Simulation summary

Within PBEsol+D3(BJ), LiHg2TlS4 [I-42m] is found to have a volume of 23.8 Å³/atom. Within DFT (PBEsol), Ag2AuSb4 [C2/m] (-1% (001) biaxial strain) is found to have a density of states within about 0.2 eV of the Fermi energy of 0.502 states/eV per atom, a strain energy Es of 0.991 meV per atom and a mean in-plane stress σ∥ (positive = tensile) of -0.482 GPa.